DFT results

formula	space group	case	method	remark	result
Hg3S2Te	C2	P1 configuration, 27% heteroatomic pairs	DFT (LDA)	doubtful: the gap is so narrow that the bands may be crossed or inverted	calculated band gap 0.1 eV
orthorhombic perovskite ZnNaF3	-	-3% biaxial strain parallel to (001)	DFT (PBEsol)	-	mean electron effective mass 0.48 electron masses